Within mBEEF, the (100) surface of TaSiP (P4/nmm) (8.5 Å film) (remark: doubtful: it includes the strain energy of another functional's geometry) is found to have an E_surf of 2.03 J/m².
Within SevenNet-0 (machine-learned potential), trigonal GeInO3 (#162) is found to have a VRH shear modulus G of 29.58 GPa, a VRH-averaged elastic modulus E of 79.22 GPa, a c11 of 159.2 GPa, a c12 of 66.26 GPa, a c13 of 50.15 GPa and a c33 of 106.6 GPa.
orthorhombic InSn4Sr (#71) was studied in rVV10, where its DOS within ~0.2 eV of EF equals 0.412 states/eV per atom.
A neutral missing Se atom (v_Se) (next to 1 Sn and 2 Ti) in a sheet of Se8SnTi2Zr (vs. pure elements, 24 atoms/cell) was studied in LDA (remark: doubtful: it includes the strain energy of another functional's geometry), where its energy of formation equals 0.67 eV.
monoclinic BiCs2Na2SbTl2 (#6) was studied in PET-MAD-S 1.6 (machine-learned potential), where its mixing energy relative to CsNaTlBi and CsNaTlSb in the R3m structure equals -0.041 meV atom⁻¹.
Within PET-OMat-S (machine-learned potential), orthorhombic Br2Cs2I2Pt (#25) is found to have a θD from the mean sound velocity of 90.66 K.
CaRhBi (Pnma) was studied in HSEsol, where its DOS within ~0.4 eV of EF equals 0.454 states/eV per atom.
Sn replacing Ir (Sn_Ir) in CuAu-type IrNb (1 in every 16 substituted) was studied in HSE06, where its DOS within ~0.4 eV of EF equals 0.571 states/eV per atom.